DFT results

β-Si3N4 [P63/m], Ti on Si's site next to interstitial H, charge +1, C1 symmetry, local vibrational mode: the 2nd highest of 4, a bend or wag of H across its bond to N by r2SCAN meta-GGA -> isotope shift of the harmonic wavenumber (¹⁵N in place of ¹⁴N at an N 1.07 Å from the defect's H) -2.3 cm-1
4H-silicon carbide, interstitial N, 4H polytype, charge -1, C1 symmetry, local vibrational mode: the highest of 2, an asymmetric C-N-Si stretch by r2SCAN meta-GGA -> isotope shift of the harmonic wavenumber (¹⁵N in place of ¹⁴N at the defect's N) -28.4 cm-1, isotope shift of the harmonic wavenumber (¹³C in place of ¹²C at a C 1.44 Å from the defect's N) -13.0 cm-1
gallium nitride (GaN), defect pair of a substitutional B impurity at the Ga site and a substitutional Mg impurity at the Ga site, charge -1, C1 symmetry, local vibrational mode: the 6th highest of 8, in a phonon gap by r2SCAN meta-GGA (remark: its lab check passed, but had no case like this) -> isotope shift of the harmonic wavenumber (¹⁰B in place of ¹¹B at the defect's B) 4.1 cm-1
silicon (Si), defect pair of substitutional Al and substitutional B, charge -1, C3v symmetry, local vibrational mode: the only one, 2-fold degenerate by r2SCAN meta-GGA (remark: a nearby empty level may soften the modes too much) -> isotope shift of the harmonic wavenumber (¹⁰B in place of ¹¹B at the defect's B) 25.0 cm-1
monoclinic hafnium oxide, substitutional Si impurity at the Hf site, charge 0, C1 symmetry, local vibrational mode: the 2nd highest of 2, mainly a stretch of O-Si by r2SCAN meta-GGA (remark: its lab check passed, but had no case like this; may lie within the host's longitudinal optical band) -> isotope shift of the harmonic wavenumber (³⁰Si in place of ²⁸Si at the defect's Si) -6.6 cm-1, isotope shift of the harmonic wavenumber (¹⁸O in place of ¹⁶O at an O 1.66 Å from the defect's Si) -26.2 cm-1
Si2N2O [Cmc21], N on O's site next to a vacancy of O, charge -1, Cs symmetry, local vibrational mode: the 2nd highest of 2, in a phonon gap by r2SCAN meta-GGA (remark: its lab check passed, but had no case like this; the structure may be metastable in r2SCAN; may lie within the host's longitudinal optical band) -> isotope shift of the harmonic wavenumber (¹⁵N in place of ¹⁴N at the defect's N) -4.0 cm-1
low quartz (silica), defect pair of a substitutional C impurity at the Si site and a substitutional P impurity at the Si site, charge +1, C1 symmetry, local vibrational mode: the 3rd highest of 4, mainly a stretch of O-P by r2SCAN meta-GGA (remark: its lab check passed, but had no case like this) -> isotope shift of the harmonic wavenumber (¹⁸O in place of ¹⁶O at an O 1.46 Å from the defect's P) -31.8 cm-1
IGZO (InGaZnO4) [P2/m, monoclinic], defect pair of interstitial H and interstitial O, Ga and Zn ordered in rows, charge +1, C1 symmetry, local vibrational mode: the 3rd highest of 4, shared by the defect's O and H by r2SCAN meta-GGA (remark: its lab check passed, but had no case like this) -> isotope shift of the harmonic wavenumber (D in place of the defect's H) -1.3 cm-1, harmonic H/D wavenumber ratio (D in place of the defect's H) 1.001, isotope shift of the harmonic wavenumber (¹⁸O in place of ¹⁶O at the defect's O) -16.0 cm-1, isotope shift of the harmonic wavenumber (¹⁸O in place of ¹⁶O at an O 1.45 Å from the defect's O) -33.8 cm-1